First-principles data

HSE06 on r2SCAN+rVV10 geometries predicts that vacancy-compensated Sc-doped ZrO2 (monoclinic, P21/c) with 6.25% Sc on cation sites and 1.56% vacancies on O sites (polar-phase (111) in-plane lattice, ε∥ = 0%, this phase in its lowest-energy epitaxial orientation, single quasirandom Zr30Sc2O63 supercell) (remark: not checked against measurements; the monoclinic phase is strongly distorted) has a calculated band gap (counting any defect levels) of 5.23 eV.
HSE06 on r2SCAN+rVV10 geometries gives polar orthorhombic (Pca21) ZrO2 with La on 3.12% of the cation sites, Y on 3.12% of the cation sites and compensating vacancies on 1.56% of the O sites (stress-free, one quasi-random Zr30LaYO63 cell) (remark: not checked against measurements) a calculated band gap (counting any defect levels) of 4.86 eV.
HSE06 on r2SCAN+rVV10 geometries gives a 5-layer stack of WS2 in AbA CaC AbA CaC AbA stacking (sites lettered from the bottom, anions in capitals) (remark: not checked against measurements) a calculated band gap of 1.69 eV.
HSE06 on r2SCAN+rVV10 geometries predicts that polar orthorhombic (Pca21) HfO2 with Si on 6.25% of the cation sites (clamped to the polar phase's (111) plane at +2% biaxial strain, in its own lowest orientation, one quasi-random Hf30Si2O64 cell) (remark: not checked against measurements; the best-oriented polar phase is strongly distorted) has a calculated band gap (counting any defect levels) of 6.03 eV.
DFT (r2SCAN) gives layered hexagonal GaN co-doped with 4.17 cat% Ca and 4.17 cat% Si, held flat (0 GPa, Ga44Ca2Si2N48 quasirandom supercell, single configuration) (remark: the same calculation in HSE06 missed its lab check) a calculated band gap (counting any defect levels) of 1.81 eV.
hybrid DFT (HSE06) predicts that ZrO2:Y,Si (P21/c monoclinic), Y on 6.25% and Si on 3.12% of cation sites, compensating vacancies on 1.56% of O sites (0 GPa, Zr29Y2SiO63 quasirandom supercell, single configuration) (remark: not checked against measurements) has a calculated band gap (counting any defect levels) of 5.42 eV.
DFT-LDA predicts that a rutile TiO2/SiO2 (100) superlattice (3 cation layers alternating with 3, no applied stress, P2/m space group) (remark: not checked against measurements) has a calculated band gap of 1.44 eV.
DFT (PBEsol) predicts that ZrO2:Al,Y (antipolar Pbca, Al = 3.12% of cations, Y = 3.12% of cations, compensating V_O = 1.56% of O sites) (0 GPa, Zr30AlYO63 quasirandom supercell, single configuration) (remark: not checked against measurements) has a calculated band gap (counting any defect levels) of 3.74 eV.
HSE06 on r2SCAN+rVV10 geometries predicts that α-PbO2-type TiO2 with 6 Ge for Ti in 8 formula units (one quasi-random cell, stress-free, space group Pc) (remark: not checked against measurements; the α-PbO2-type cell's phonons weren't tested) has a calculated band gap of 4.56 eV.
DD-PBE0 on r2SCAN+rVV10 geometries gives perovskite-type SrTiO3 ((001)-oriented film under -2% biaxial strain, space group I4cm) (remark: not checked against measurements) a calculated band gap of 3.66 eV.
HSE06 on r2SCAN+rVV10 geometries predicts that hexagonal wurtzite AlN having Be on 6.25% of its cation sites and compensating vacancies on 2.08% of its N sites (stress-free, single Al45Be3N47 special quasirandom structure, collective polarization reversal through the hexagonal-BN-like intermediate) has a calculated band gap (at the transition state) of 2.36 eV.
DFT (r2SCAN) gives Mg/Sn co-doped zinc-blende AlN (12.5% Mg and 12.5% Sn, as fractions of cation sites) (0 GPa, Al36Mg6Sn6N48 quasirandom supercell, single configuration) (remark: the same calculation in HSE06 missed its lab check) a calculated band gap (counting any defect levels) of 2.38 eV.
DFT (PBEsol) predicts that wurtzite GaN with Zn on 12.5% of the cation sites and W on 4.17% of the cation sites (stress-free, one quasi-random Ga40Zn6W2N48 cell) (remark: the same calculation in HSE06 missed its lab check) has a calculated band gap (counting any defect levels) of 0.96 eV.
HSE06 on r2SCAN+rVV10 geometries gives a stack of MoS2, WS2 and WS2 (bottom to top) in AbA BaB AcA stacking (sites lettered from the bottom, anions in capitals, strained to a common lattice) (remark: not checked against measurements) a calculated band gap of 1.42 eV.
HSE06 on r2SCAN+rVV10 geometries gives layered hexagonal (held flat) Zn0.67Mg0.33O with uncompensated vacancies on 2.08% of the O sites (0 GPa, Zn32Mg16O47 quasirandom supercell, single configuration) (remark: this method missed its lab check) a calculated band gap (counting any defect levels) of 2.39 eV.
hybrid DFT (HSE06) predicts that m-phase ZrO2 (P21/c) containing zinc at 3.12% and molybdenum at 3.12% of all cations (0 GPa, Zr30ZnMoO64 quasirandom supercell, single configuration) (remark: not checked against measurements) has a calculated band gap (counting any defect levels) of 3.20 eV.
hybrid DFT (HSE06) gives P42/nmc tetragonal Hf0.5Zr0.5O2, Ho on 6.25% of cation sites, compensating O vacancies on 1.56% of O sites (0 GPa, Hf15Zr15Ho2O63 quasirandom supercell, single configuration) (remark: not checked against measurements; 4f levels left out) a calculated band gap (counting any defect levels) of 5.83 eV.
HSE06 on r2SCAN+rVV10 geometries predicts that vacancy-compensated Lu-doped Pca2₁ Hf0.5Zr0.5O2, Lu on 6.25% of cation sites and vacancies on 1.56% of O sites (0 GPa, Hf15Zr15Lu2O63 quasirandom supercell, single configuration) (remark: not checked against measurements) has a calculated band gap (counting any defect levels) of 4.93 eV.
HSE06 on r2SCAN+rVV10 geometries gives polar orthorhombic Hf0.5Zr0.5O2 (space group 29) with a cation-site Ce fraction of 9.38% (zero pressure, single Zr15Hf14Ce3O64 SQS realization, uniform (no nucleation or domain walls) switching via Pbcm with through-plane O displacement past the cations) a calculated band gap (at the transition state) of 3.89 eV.
HSE06 on r2SCAN+rVV10 geometries gives vacancy-compensated Ga-doped Pca2₁ ZrO2, Ga on 6.25% of cation sites and vacancies on 1.56% of O sites ((001) layer biaxially strained by -1%, one Zr30Ga2O63 quasirandom cell, no configurational averaging) (remark: not checked against measurements) a calculated band gap (counting any defect levels) of 5.20 eV.
hybrid DFT (HSE06) predicts that HfO2:La,Sc (P21/c monoclinic), La on 3.12% and Sc on 3.12% of cation sites, compensating vacancies on 1.56% of O sites (0 GPa, Hf30LaScO63 quasirandom supercell, single configuration) (remark: not checked against measurements) has a calculated band gap (counting any defect levels) of 5.16 eV.
DD-PBE0 on r2SCAN+rVV10 geometries gives perovskite SrTiO3 with 1 Mg for Ti and 2 Ta for Ti in 8 formula units (lowest arrangement found, stress-free, space group P1) (remark: not checked against measurements; its symmetry isn't settled) a calculated band gap of 3.68 eV.
HSE06 on r2SCAN+rVV10 geometries predicts that perovskite SrTiO3 with 3 Sr replaced by Ba in a supercell of 4 formula units (most stable configuration found, stress-free, Pm symmetry) (remark: not checked against measurements; a lower form of the perovskite cell exists) has a calculated band gap of 3.73 eV.
HSE06 on r2SCAN+rVV10 geometries gives vacancy-compensated Mg-doped Pca2₁ ZrO2, Mg on 3.12% of cation sites and vacancies on 1.56% of O sites (biaxially strained (-1%) (111) film, single Zr31MgO63 SQS, coherent polarization reversal, O-crossing path through Pbcm (cation planes traversed)) a calculated band gap (at the transition state) of 4.91 eV.